Compound  Space group  Case  Functional  Result
PtNi6Sn  #187  neutral O interstitial, 24-atom cell  GGA-PBEsol  density of states within about 0.4 eV of the Fermi level 1.395 states/eV per atom; net spin moment of the cell 0.000 μB; largest spin moment on one atom 0.000 μB; spin polarisation near the Fermi level -10.07 %
Pt5NiAl9  #156  -  vdW-DF-C09  density of states within about 0.4 eV of the Fermi level 0.205 states/eV per atom